DFT results

Formula	Symmetry	Method	Remark	Result
Hf2ZrN4	C2/m	LDA	doubtful	hole mass (harmonic mean over directions) 0.670 m_e
ZnCdAl2As2O2	P21	r2SCAN+rVV10	-	hole mass (harmonic mean over directions) 0.628 m_e; energy of mixing from ZnAlAsO and CdAlAsO in the Pca21 structure -4.930 meV/atom
LiBaBi	P-6m2	WC	-	hole mass (harmonic mean over directions) 0.077 m_e
RbLiMoO4	I-4	AM05	doubtful	hole mass (harmonic mean over directions) 4.975 m_e
RbGaGe	P6_3/mmc	rSCAN	-	hole mass (harmonic mean over directions) 0.057 m_e
SnHgSe2	P6_3mc	vdW-DF2	-	hole mass (harmonic mean over directions) 0.890 m_e
NaAlS2	P-4m2	r2SCAN	doubtful	hole mass (harmonic mean over directions) 1.380 m_e
ZnIn2SnP4	I-42m	PBEsol	-	hole mass (harmonic mean over directions) 0.128 m_e; shear modulus (Hill average) 35.82 GPa; Young's modulus (Hill average) 91.71 GPa; elastic constant C11 100.0 GPa; elastic constant C12 53.55 GPa; elastic constant C13 53.99 GPa
CaPbCl4	P4/mmm	r2SCAN	-	hole mass (harmonic mean over directions) 1.199 m_e
Mg3ZnS3Te	Pm	PBEsol	-	hole mass (harmonic mean over directions) 0.378 m_e; shear modulus (Hill average) 17.62 GPa; Young's modulus (Hill average) 47.69 GPa; Poisson's ratio (Hill average) 0.353; longitudinal speed of sound in a polycrystal 4.971 km/s
CsK2Br3	P-3m1	rSCAN	-	hole mass (harmonic mean over directions) 1.557 m_e
TiSiO4	I-4	PBEsol	doubtful	hole mass (harmonic mean over directions) 1.632 m_e